crystal & symmetry & case & method & remark & result \\
\hline
beta-Ga2O3 & - & (Fe_Ga + H_i) complex, Ga site surrounded by 6 O atoms averaging 2.00 Å away, m_tot(q = +1) = 5 μB, m_tot(q = 0) = 4 μB, q = +1 not in its ground-state configuration & r2SCAN & the host also self-traps holes; such values missed their lab check & PL FWHM (0 K, hole capture, initial charge 0) 0.50 eV \\
wurtzite GaN & - & (P_N + Ga_i) complex, spin-polarized, total moment 1 μB at charge state +2 and 0 μB at charge state +1 & HISS & one charge is never the lowest (negative U); such values missed their lab check & PL FWHM (0 K, electron capture, initial charge +2) 0.38 eV; PL FWHM (0 K, hole capture, initial charge +1) 0.41 eV \\
hexagonal La2O3 & P-3m1, No. 164 & Ti_La, total magnetization (μB): 1 for q = 0, 0 for q = -1, metastable minimum for q = -1 & HSE06 & a lower electronic state was found; the host also self-traps holes; such values missed their lab check & PL FWHM (0 K, hole capture, initial charge -1) 0.49 eV \\
zinc-blende Si0.5Ge0.5 & F-43m, No. 216 & (P_Ge + V_Si) complex, ordered alloy, total magnetic moment 2 μB for q = -1 and 1 μB for q = -2 & HISS & the spin is unsure; such values missed their lab check & PL FWHM (0 K, hole capture, initial charge -2) 0.13 eV \\
α-Al2O3 & - & Hg_Al, spin-polarized, total moment 1 μB at charge state +2 and 2 μB at charge state +1 & HISS & such values missed their lab check & PL FWHM (0 K, electron capture, initial charge +2) 0.74 eV \\
w-AlN & - & Sb_N, spin-polarized, total moment 2 μB at charge state +2 and 1 μB at charge state +1 & r2SCAN & the spin is unsure; such values missed their lab check & PL FWHM (0 K, electron capture, initial charge +2) 0.49 eV \\
zinc-blende GaAs & F-43m & Be on Ga's site next to a vacancy of Ga, net spin 3 μB at charge -1 and 2 μB at charge -2, in a metastable form at charge -1 & HSE06 & the spin is unsure; the pair isn't bound at some charges; such values missed their lab check & PL FWHM (0 K, electron capture, initial charge -1) 0.13 eV; PL FWHM (0 K, hole capture, initial charge -2) 0.10 eV \\
c-BN & - & Mn_B, spin-polarized, total moment 4 μB at charge state 0 and 5 μB at charge state -1 & HSE06 & such values missed their lab check & PL FWHM (0 K, electron capture, initial charge 0) 0.61 eV; PL FWHM (0 K, hole capture, initial charge -1) 0.57 eV \\
cubic Y2O3 & Ia-3, No. 206 & Sn_Y, Y site surrounded by 6 O atoms averaging 2.28 Å away, m_tot(q = 0) = 1 μB, m_tot(q = -1) = 0 μB & r2SCAN & one charge is never the lowest (negative U); the host also self-traps holes; such values missed their lab check & PL FWHM (0 K, hole capture, initial charge -1) 0.52 eV \\
Si-I & - & (Te_Si + O_i) complex, spin-polarized, total moment 0 μB at charge state +2 and 1 μB at charge state +1 & DD-r²SCAN & such values missed their lab check & PL FWHM (0 K, electron capture, initial charge +2) 0.07 eV; PL FWHM (0 K, hole capture, initial charge +1) 0.08 eV \\
MgO & Fm-3m & Ag on Mg's site, net spin 2 μB at charge +1 and 1 μB at charge 0 & DD-r²SCAN & such values missed their lab check & PL FWHM (0 K, electron capture, initial charge +1) 0.68 eV; PL FWHM (0 K, hole capture, initial charge 0) 0.65 eV \\
zinc-blende InP & F-43m, No. 216 & Ag_In, spin-polarized, total moment 2 μB at charge state 0 and 1 μB at charge state -1 & r2SCAN & such values missed their lab check & PL FWHM (0 K, electron capture, initial charge 0) 0.10 eV; PL FWHM (0 K, hole capture, initial charge -1) 0.09 eV \\
monoclinic ZrO2 & P21/c & C on O's site, on the O site with 3 Zr neighbours at a mean 2.09 Å, net spin 0 μB at charge +6 and 1 μB at charge +5 & HISS & it has rearranged away from the named sites; one charge is never the lowest (negative U); an unsure charge correction; such values missed their lab check & PL FWHM (0 K, electron capture, initial charge +6) 0.47 eV \\
cubic BAs & F-43m, No. 216 & Ni_B, spin-polarized, total moment 3 μB at charge state 0 and 2 μB at charge state -1 & DD-r²SCAN & such values missed their lab check & PL FWHM (0 K, hole capture, initial charge -1) 0.13 eV \\
beta-Si3N4 & P63/m & Ti on Si's site next to a vacancy of N, on the N site with 3 Si neighbours at a mean 1.73 Å, net spin 0 μB at charge +3 and 1 μB at charge +2, in a metastable form at charge +2 & HSE06 & it has rearranged away from the named sites; one charge is never the lowest (negative U); such values missed their lab check & PL FWHM (0 K, electron capture, initial charge +3) 0.53 eV \\
rhombohedral perovskite LaAlO3 & - & N_O, spin-polarized, total moment 2 μB at charge state +1 and 1 μB at charge state 0 & HISS & one charge is never the lowest (negative U); the spin is unsure; such values missed their lab check & PL FWHM (0 K, electron capture, initial charge +1) 0.54 eV; PL FWHM (0 K, hole capture, initial charge 0) 0.51 eV \\
HfZrO4 & Pc & C on O's site next to interstitial H, on the O site with 2 Hf + 2 Zr neighbours at a mean 2.19 Å, net spin 1 μB at charge 0 and 0 μB at charge -1, in a metastable form at charge 0 & r2SCAN & one charge is never the lowest (negative U); the host also self-traps holes; such values missed their lab check & PL FWHM (0 K, hole capture, initial charge -1) 0.47 eV \\
baddeleyite-type HfO2 & - & (S_O + H_i) complex, O site surrounded by 3 Hf atoms averaging 2.08 Å away, m_tot(q = 0) = 1 μB, m_tot(q = -1) = 0 μB & HISS & one charge is never the lowest (negative U); such values missed their lab check & PL FWHM (0 K, electron capture, initial charge 0) 0.63 eV \\
zinc-blende GaP & - & Ta_Ga, spin-polarized, total moment 2 μB at charge state 0 and 1 μB at charge state -1 & DD-r²SCAN & the spin is unsure; such values missed their lab check & PL FWHM (0 K, hole capture, initial charge -1) 0.12 eV \\
4H-SiC & - & (B_C + Mg_Si) complex, C(k) and Si(k) sites, spin moment 2 μB in the +1 charge state and 1 μB in the 0 charge state, with the 0 state in a metastable geometry & HISS & one charge is never the lowest (negative U); such values missed their lab check & PL FWHM (0 K, electron capture, initial charge +1) 0.36 eV; PL FWHM (0 K, hole capture, initial charge 0) 0.39 eV \\
rutile SnO2 & - & Zn_Sn, spin-polarized, total moment 1 μB at charge state -1 and 0 μB at charge state -2 & DD-r²SCAN & such values missed their lab check & PL FWHM (0 K, electron capture, initial charge -1) 0.54 eV \\
InGaZnO4 & P2/m & Hf on In's site next to a vacancy of Ga, with its cations ordered, on the In site with 6 O neighbours at a mean 2.19 Å, net spin 2 μB at charge 0 and 1 μB at charge -1 & HSE06 & one charge is never the lowest (negative U); such values missed their lab check & PL FWHM (0 K, electron capture, initial charge 0) 0.47 eV \\
alpha-quartz SiO2 & P3221 & vacancy of Si next to interstitial H, net spin 1 μB at charge -2 and 0 μB at charge -3, in a metastable form at charge -2 & r2SCAN & one charge is never the lowest (negative U); an unsure charge correction; such values missed their lab check & PL FWHM (0 K, electron capture, initial charge -2) 0.64 eV; PL FWHM (0 K, hole capture, initial charge -3) 0.54 eV \\
bixbyite In2O3 & Ia-3, No. 206 & Se_O, total magnetization (μB): 1 for q = +3, 0 for q = +2, metastable minimum for q = +2 & HISS & it has rearranged away from the named sites; one charge is never the lowest (negative U); such values missed their lab check & PL FWHM (0 K, electron capture, initial charge +3) 0.47 eV \\